We ran RPBE on Sn at the Σ9 symmetric tilt grain boundary with [1-10] tilt axis and (221) habit plane in fcc Au (one segregated atom for every 0.77 nm² of boundary) (remark: the same calculation in r2SCAN missed its lab check) and found that its impurity segregation energy from substitutional solution in bulk gold, energetically most favourable site (negative if bound) is -0.25 eV.